Simulation summary

Calculations on a Σ5(100) twist grain boundary in Cu with substitutional O at the compressed site with r2SCAN (CP2K, on a learned potential's structure, mesh ang: 28, transmission mesh ang: 130) yield a specific resistance γ$_{R}$ of 0.49 fΩ m².

Calculations on the Ru (11$\bar{2}$3) grain boundary with r2SCAN (CP2K, on a learned potential's structure, mesh ang: 28, transmission mesh ang: 130) yield a specific resistance γ$_{R}$ of 0.624 fΩ m².

With LDA (CP2K, on a learned potential's structure, mesh ang: 28, transmission mesh ang: 130), we obtain for the Ru(10$\bar{1}$3) GB with C_i at site 1 and C_i at site 3 a specific resistance γ$_{R}$ of 0.618 fΩ m².

With r2SCAN (CP2K, on a learned potential's structure, mesh ang: 28, transmission mesh ang: 130), we obtain for the Σ5 (210) symmetric tilt grain boundary in molybdenum a specific resistance γ$_{R}$ of 0.853 fΩ m².